Calculated properties

| Compound | Symmetry | Method | Result |
|---|---|---|---|
| triclinic MnPd3Au6 | No. 2 | DFT (r2SCAN) | dNN(Pd–Au) 2.79 angstrom; dNN(Mn–Pd) 2.80 angstrom; nearest-neighbour spacing d(Au–Au) 2.82 angstrom |
| monoclinic AuAsSe | No. 14 | r2SCAN+rVV10 | dNN(As–Se) 2.41 angstrom; dNN(Au–As) 2.47 angstrom |
| Rb3Ag3MgBr8 | R-3m | r2SCAN+rVV10 | dNN(Mg–Br) 2.72 angstrom; dNN(Ag–Br) 2.87 angstrom; dNN(Rb–Br) 3.34 angstrom |
| orthorhombic Bi2CoPtO8 | No. 65 | r2SCAN+U | dNN(Co–O) 1.98 angstrom; dNN(Pt–O) 1.98 angstrom; dNN(Bi–O) 2.09 angstrom |